With rev-vdW-DF2, we obtain for Mg diffusion along the coincidence interface of Cu(111) with two sheets of graphene (near-coincidence match of 12:13 surface cells, in-plane rotation 16.1°, misfit accommodated by straining graphene -1.5% and -1.5%) (remark: the same calculation in r2SCAN missed its lab check; an idealized interface) an energy of the substitutional Mg above the most stable state of Mg there of 0.00 eV, an energy of the pair of substitutional Mg and a vacancy on Cu sites above the most stable state of Mg there of 0.72 eV and an energy of the Mg interstitial or interstitialcy above the most stable state of Mg there of 0.75 eV. With r2SCAN, we obtain for diffusion of magnesium in bulk molybdenum (remark: this method missed its lab check) an energy of the substitutional Mg above the most stable state of Mg there of 0.00 eV and an energy of the pair of substitutional Mg and a vacancy on Mo sites above the most stable state of Mg there of 2.92 eV. With PBEsol, we obtain for diffusion of magnesium in bulk rhodium (remark: the same calculation in r2SCAN missed its lab check) an energy of the substitutional Mg above the most stable state of Mg there of 0.00 eV and an energy of the pair of substitutional Mg and a vacancy on Rh sites above the most stable state of Mg there of 1.97 eV.